First-principles data

| Formula | Case | Theory | Remark | Result |
|---|---|---|---|---|
| AlN(10-10), with one OH on each top Al and one H on each top N, after adsorbing 4.3 HF per nm² | 0.93 nm² surface cell | r2SCAN+rVV10 | a rebuilt layer, which a real surface needn't reach; from a provisional projection; the starting surface has a lower form | mean ICOHP of the intact back bonds to N before the modification (surface Al bonded to 1 F of the added atoms) -5.43 eV; mean ICOHP of the intact back bonds to N after the modification (surface Al bonded to 1 F of the added atoms) -5.63 eV |
| initially clean (100) surface of cubic TaN after 7.8 N per nm² were each replaced by 3 F | 0.77 nm² surface cell | r2SCAN+rVV10 | a rebuilt layer, which a real surface needn't reach; from a provisional projection; r2SCAN+rVV10's magnetism here may be an artefact; the slab may be too thin; the starting surface has a lower form | mean ICOHP of the intact back bonds to N before the modification (lifted surface Ta bonded to 2 F of the added atoms) -3.19 eV; mean ICOHP of the intact back bonds to N after the modification (lifted surface Ta bonded to 2 F of the added atoms) -3.82 eV |